Calculated properties

Within r2SCAN meta-GGA, AsCu$_{2}$PSi$_{2}$Zr$_{2}$ (P4mm) is found to have a volume of 15.7 Å³/atom.
Within r2SCAN+SOC, Al$_{2}$BIn$_{2}$Sb$_{5}$ (Imm2) is found to have a formation energy of -0.04 eV/atom.
AuC2N3 (Cmcm) (+2.4% biaxial strain in the (001) plane, other dimensions held) was studied in r2SCAN+rVV10, where its energy relative to the unstrained cell equals 1.992 meV/atom and its mean in-plane stress, positive in tension equals 0.907 GPa.
Within DFT (PBEsol), CuHfMoTi (P4mm) is found to have a formation energy of -0.13 eV/atom.
As$_{6}$Ga$_{5}$In (P3m1) was studied in HSE06 hybrid DFT, where its volume equals 23.8 Å³/atom.
AsCdLuS (R3m) was studied in r2SCAN meta-GGA, where its hole mass (harmonic mean over directions) equals 1.252 m_e.
Within r2SCAN meta-GGA, Ag$_{4}$AuSn (C2) is found to have a density of states within about 0.4 eV of the Fermi level of 0.252 states/eV per atom.
Within PET-MAD-S 1.6 (machine-learned potential), AgIn$_{2}$Ir (Pmmm) (remark: doubtful: it relaxed to a cell whose proportions differ from the given one's by over 8%) is found to have a bulk modulus of 99 GPa.